DFT results

| Crystal | System | Theory | Remark | Result |
|---|---|---|---|---|
| aqueous cleavage of the Si-O bond of SiH-O at a corner of the cage Si4O6, whose other corners bear H (a cluster model of hydrogen silsesquioxane) by water (helped by H3PO4) | 3 further explicit waters, etchant at 1 mol/L, associative path | ωB97M-V/SMD//B3LYP-D4 | this method missed its lab check | ΔG(separated reactants → reactant complex) at 25 °C 30.4 kJ mol⁻¹; activation free energy from the separated reactants to the first transition state (Si–O bond formation) at 25 °C 37.1 kJ mol⁻¹; Gibbs free energy of the first intermediate (adduct) relative to the separated reactants at 25 °C 27.7 kJ mol⁻¹; ΔG‡(TS2) with respect to the separated reactants for Si–O bond formation at 25 °C 54.4 kJ mol⁻¹; relative free energy at 25 °C of the adduct formed as the second intermediate, with the sum of the isolated reactants set to zero 47.0 kJ mol⁻¹; free energy of the third transition state (Si-O bond breaking) with respect to the isolated reactants at 25 °C 55.3 kJ mol⁻¹ |
| amorphous InGaZnO$_{4}$ generated with a cooling rate of 270 K/ps | H atom (neighbours Ga at 1.74 Å (which has 4 O), In at 1.97 Å (4 O); nearest O at 2.45 and 2.50 Å) at an O vacancy holding two H (charge 0; as two H on metals; the missing O was bonded to 2 In and 2 Ga; nearest metals Ga at 1.8 Å, In at 2.1 Å, Ga at 2.4 Å, In at 2.5 Å and In at 3.6 Å) | LAK on r2SCAN geometries | such values missed their lab check, which had only other elements; a learned potential made the glass | ²H quadrupole coupling constant C_Q 0.071 MHz; EFG asymmetry parameter η 0.06 |
| indium zinc oxide (amorphous, 1 In per 2 Zn) | Zn atom (bonded to 4 O at 1.91 to 2.08 Å) (the lower in coupling of 2 such), defect-free, quenched sample 2 | LAK on r2SCAN geometries | such values missed their lab check; a learned potential made the glass | C_Q (e²qQ/h) of ⁶⁷Zn -23.6 MHz |
| TS of the protolysis GaF$_{3}$(g) + HCl(g) → GaClF$_{2}$(g) + HF(g) | singlet path | ωB97X-D3(BJ) | - | forming H–F bond length 1.35 Å; Mayer bond index for the forming H-F bond 0.25 |
| diamond (carbon) | Nb substitutional ($\mathrm{Nb_{C}}$) | DD-RSH-CAM | - | ZPL (e⁻ capture at q = +1) 2.93 eV; lattice relaxation energy for electron capture by the +1 charge state 0.69 eV; average phonon energy ⟨ħω⟩ for electron trapping at a defect of charge +1 54 meV; classical barrier for nonradiative electron capture in the +1 charge state 1.81 eV; emission peak energy for radiative electron capture in charge state +1 2.24 eV; luminescence band width at 300 K for capture of an electron by the defect with charge +1 0.51 eV |
| S_Co at the Σ11 (113)[1$\bar{1}$0] symmetric tilt grain boundary in CaF2-type CoSi$_{2}$ | substituting on the most open Co site, one solute atom per 0.94 nm² | r²SCAN | not checked against measurements; the solute relaxes over 1 Å off that site | impurity segregation energy with respect to a substitutional lattice site in bulk CoSi$_{2}$ (negative if bound) -0.39 eV |
| clean Cu(111) surface | reaction HfCp(NMe2)3 → C11H22HfN3* + H* (by C-H scission; HfCp(NMe2)3 = (cyclopentadienyl)tris(dimethylamido)hafnium) at a full inhibitor layer of butyl(dimethylamino)dimethylsilane (bound by SiMe2(nBu)(NMe2) → SiC8H20N* + ½ H2; 1.3 per nm²), 1.48 nm² cell | r2SCAN+rVV10 | - | C–H distance between the reacting atoms in the transition state 2.10 Å; H–Cu distance between the reacting atoms in the transition state 3.09 Å; C–Cu distance between the reacting atoms in the transition state 3.54 Å |
| β-silicon nitride | Mg substituting for Si ($\mathrm{Mg_{Si}}$), charge -2, no free-carrier scattering, averaged over directions | PBEsol (partly with r2SCAN force constants) + T-matrix and Boltzmann transport | the same calculation in r2SCAN missed its lab check on dopants that give free carriers; the defect's scattering is probably a little low; this method makes the pure crystal's conductivity far too high | lattice thermal conductivity (LTC) with 1 × 10^17 defects/cm^3 at T = 300 K 163 W/(m K); phonon heat conductivity for 1 × 10¹⁸ defects per cubic centimetre at 300 K 160 W/(m K); lattice heat conductivity for 1 × 10¹⁹ defects per cubic centimeter at 300 K 143 W/(m K); lattice thermal conductivity κ$_{L}$ (300 K, 1e20 defects/cm³) 85.6 W/(m K); phonon thermal conductivity at 300 K and a defect density of 1 × 10²¹ cm⁻³ 34.5 W/(m K) |
| (0001) face of alpha-quartz SiO$_{2}$ bearing 9.7 fluorine atoms per square nanometer | etch step (*O)2SiF2 + HF(g) → (*O)SiF3 + *OH (HF breaking the Si-O back bond), 1.44 nm² cell | transition-state theory on HSE06-D3(BJ)//r2SCAN+rVV10 | r2SCAN+rVV10 missed its lab check on barriers | log10 of the reaction rate per free site in s⁻¹ from the gas phase at 1 Torr and 25 °C -14.0; log10 of the reaction rate per free site in s⁻¹ from the gas phase at 1 Torr and 250 °C -6.9; log10 of the reaction rate per free site in s⁻¹ from the gas phase at 1 Torr and 600 °C -3.1; log10 of the elementary-step rate constant in s⁻¹ from the adsorbed state at T = 25 °C -7.9; log10 of the elementary-step rate constant in s⁻¹ from the adsorbed state at T = 250 °C 0.5 |
| pre-reaction complex of the gas-phase oxidative addition Pt(CH$_{3}$)$_{2}$(CO) + Si$_{2}$H$_{6}$ → Pt(SiH$_{3}$)$_{2}$(CH$_{3}$)$_{2}$(CO) | singlet | r2SCAN-D4//ωB97X-D3(BJ) | not checked against measurements | H$_{rel}$ (298 K, separated reactants as zero) -97.7 kJ mol⁻¹ |
| amorphous In-Ga-Zn oxide (In:Ga:Zn = 3:2:1) | Ga atom (bonded to 4 O; 3.05 Å from the defect) at an O vacancy holding two H (charge 0; as two H on metals; the missing O was bonded to 2 In, 1 Ga and 1 Zn; nearest metals Zn at 1.9 Å, Ga at 2.1 Å, In at 2.5 Å, In at 3.1 Å and In at 3.6 Å) | r²SCAN | not checked against measurements; a learned potential made the glass; with the core hole its sign may differ | Ga 1s XPS binding energy shift (initial-state approximation) referenced to the mean of all Ga sites in the defect-free film -0.19 eV; ΔE$_{B}$(Ga 1s, initial state) with respect to the same site in the defect-free cell -0.09 eV |
| conversion of adsorbed RuO(OH) and adsorbed hydrogen into adsorbed RuO and adsorbed H$_{2}$O on Ru(10$\bar{1}$5) | - | harmonic transition-state theory on r2SCAN+rVV10//rev-vdW-DF2 | the same calculation in rev-vdW-DF2 missed its lab check on barriers | log10(k$_{f}$/s⁻¹) at 200 °C, per site at unit coverages -3.5; log10(k$_{f}$/s⁻¹) at 300 °C, per site at unit coverages -0.5; log10(k$_{f}$/s⁻¹) at 400 °C, per site at unit coverages 1.6; log10 of the reverse reaction rate per site in s⁻¹ at unit coverages and 300 °C 3.2 |